[r²SCAN+U+rVV10] CsW₃Br₃Cl₄ (P3̄1c, No. 163): mean Cs Bader volume = 39.3 Å3, mean W Bader volume = 13.9 Å3, mean Br Bader volume = 39.3 Å3, mean Cl Bader volume = 27.1 Å3
[r²SCAN] Ca₈Mg₂Ag (C2/m, No. 12): occupation n_4d per Ag atom = 9.9, band center ε_4d − EF of occupied Ag states = -4.96 eV
[r²SCAN+U] Rb₃NpGe₂O₈ (C2/m, No. 12): principal component of the electric field gradient at the germanium site = -9.11 ×10²¹ V/m², electric field gradient asymmetry η at the germanium nucleus = 0.35, magnitude of CQ(Ge) = 43.2 MHz, Ge NQR frequency ν_NQR (highest line) = 7.12 MHz
[r²SCAN shifted to the HSE06 gap] Cs₂RbCo(CN)₆ (P2₁/c, No. 14): refractive index n (λ → ∞) = 1.56, optical dielectric constant = 2.44, 589 nm refractive index = 1.58, Δn (long-wavelength limit) = 0.008, birefringence Δn at 589 nm = 0.008, Abbe value = 53
[r²SCAN] Sr₂In₇Sn (P4̄m2, No. 115) (remark: elastically unstable): second-order elastic constant C11 = 42.2 GPa, second-order elastic constant C12 = 50.8 GPa, second-order elastic constant C13 = 28.0 GPa, second-order elastic constant C33 = 74.4 GPa, second-order elastic constant C44 = 17.1 GPa, second-order elastic constant C66 = 9.4 GPa
[r²SCAN] Mg₅Pd₆Au (Immm, No. 71): reflectivity at 450 nm = 55 %, reflectivity at 550 nm = 59 %, reflectivity at 633 nm = 64 %, reflectivity at 650 nm = 65 %
[r²SCAN+rVV10] SnTeSe (Pmn2₁, No. 31): occupation n_5s per Sn atom = 1.3, band center ε_5s − EF of occupied Sn states = -7.67 eV, occupation n_5p per Sn atom = 2.2, occupation n_5s per Te atom = 1.8, band center ε_5s − EF of occupied Te states = -10.77 eV, occupation n_5p per Te atom = 4.2
[r²SCAN+rVV10] C₁₀H₇BF₂ (P2₁/c, No. 14): nearest-neighbour bond length d(C–H) = 1.08 Å, nearest-neighbour bond length d(B–F) = 1.33 Å, shortest C–C bond length = 1.37 Å